PBEsol gives Sc incorporated on the Pu sublattice in PuH3 (space group P-3m1) (1 in 12) a lattice parameter a of 3.622 Å, a lattice parameter c of 6.479 Å, a mean dopant–neighbour distance over the 11 closest atoms of 2.192 Å and a change in average atomic volume of -2.569 %. r2SCAN gives the IrNi5 (110) surface (space group C2/m) (12.8 Å film) (remark: doubtful) a vacuum work function of 4.8 eV.